Calculated properties

PBEsol+SOC gives a freestanding sheet of MgNi$_3$F$_8$ in R$\bar{3}$m, no. 166 (1 monolayer) a maximum spin magnetic moment on a single atom of 1.654 μ_B and a largest single-atom μ$_{orb}$ (magnitude) of 0.164 μ_B.

LAK predicts that SrMn$_2$F$_6$ in P$\bar{3}$1m, no. 162 has a maximum spin magnetic moment on a single atom of 4.607 μ_B.

r²SCAN gives VH4O2Cl2 in C2/m (remark: not the ground state) a maximum spin magnetic moment on a single atom of 2.407 μ_B.

HSE06 gives FeHfF6 in Fm-3m a maximum spin magnetic moment on a single atom of 3.754 μ_B.

HISS gives a freestanding sheet of Co$_2$Te$_2$ClBr in Pmm2, no. 25 (2 layers thick) a maximum spin magnetic moment on a single atom of 0.993 μ_B.

HSE06 predicts that a neutral native In interstitial (In$_{i}$) in In$_3$Al$_2$NP$_4$ in Cm, no. 8 (calculated in a cell of 30 atoms) (remark: doubtful: the result may have an error that comes from the set-up or the analysis) has a maximum spin magnetic moment on a single atom of 0.057 μ_B.

r2SCAN+D3(BJ)-ATM predicts that the Rb$_2$OsF$_6$(111) surface in Fm$\bar{3}$m, no. 225 (film thickness 14.9 Å) has a maximum spin magnetic moment on a single atom of 1.204 μ_B.

PBEsol predicts that Rb$_2$RhCo$_2$S$_4$ in Fmmm, no. 69 has a maximum spin magnetic moment on a single atom of 1.048 μ_B.

HISS gives corundum-type V2O3 in R-3c a maximum spin magnetic moment on a single atom of 1.683 μ_B. When it is measured, the ordered moment is 1.2 μB (for V).

HSE06 predicts that UMo6S8 in R-3 has a maximum spin magnetic moment on a single atom of 2.078 μ_B.

r2SCAN+rVV10 gives H6Cu3ZnO6Cl2 in P-3m1 a maximum spin magnetic moment on a single atom of 0.702 μ_B.

HSE06 gives the K$_2$NiCl$_4$(001) surface in I4/mmm, no. 139 (film thickness 15.0 Å) a maximum spin magnetic moment on a single atom of 1.743 μ_B.

rVV10 predicts that Mg$_2$VI$_6$ in P$\bar{3}$1m, no. 162 has a maximum spin magnetic moment on a single atom of 2.720 μ_B.

HSE06 gives the M'-DyTaO$_4$(010) surface (film thickness 5.4 Å) (remark: not the ground state) a maximum spin magnetic moment on a single atom of 4.912 μ_B.

r²SCAN predicts that Na3Cu2SbO6 in C2/m (remark: not the ground state) has a maximum spin magnetic moment on a single atom of 0.668 μ_B.

HSE06 predicts that P incorporated on the S sublattice (P$_{S}$) (site 2 of 2) in KHS in Pmc2$_1$, no. 26 (1-in-8 replacement) (remark: doubtful: differences from other cells or methods may come from unequal k-meshes, smearings or other settings) has a maximum spin magnetic moment on a single atom of 0.088 μ_B.

Hartree-Fock gives Mn2Cr3AlS8 in R-3m a maximum spin magnetic moment on a single atom of 4.764 μ_B.

TM predicts that Sb incorporated on the Te sublattice (Sb$_{Te}$) (6-fold site) in Te$_4$O$_9$ in R$\bar{3}$, no. 148 (1-in-8 replacement) has a maximum spin magnetic moment on a single atom of 0.059 μ_B.

PBEsol predicts that the SmRhO$_3$(100) surface in Pnma, no. 62 (film thickness 5.7 Å) has a maximum spin magnetic moment on a single atom of 5.040 μ_B.

HSE06 predicts that a freestanding sheet of CrPS$_4$ in C2/m, no. 12 (1 monolayer) has a maximum spin magnetic moment on a single atom of 2.846 μ_B.

r²SCAN predicts that the rhombohedral LaNiO$_3$(11$\bar{2}$0) surface (film thickness 5.4 Å) has a maximum spin magnetic moment on a single atom of 0.876 μ_B.

LDA gives Mg$_2$MnBr$_6$ in P$\bar{3}$1m, no. 162 a maximum spin magnetic moment on a single atom of 4.258 μ_B.

HSEsol gives the (001) surface of IrCo8 in I4/mmm (3.5 Å film) a maximum spin magnetic moment on a single atom of 2.054 μ_B.

HSE06 gives the CrTiHfN$_3$(11$\bar{2}$0) surface in P3m1, no. 156 (film thickness 4.6 Å) (remark: not the ground state) a maximum spin magnetic moment on a single atom of 3.064 μ_B.